Simulation summary

We ran HSE06 on r²SCAN geometries on O-substituted BAs (F-43m, As-site dopant fraction 6.25%, dopant concentration 2.3×10²¹ cm⁻³) (host at its undoped r2SCAN lattice constants, regularly spaced neutral dopants with local mm2 symmetry, without spin-orbit effects) (remark: not checked against measurements) and found that its magnetic moment per dopant atom is 1 μB, its atom-resolved magnetic moment M(O) is 0.03 μB and its local magnetic moment on the neighbors of O is 0.35 μB.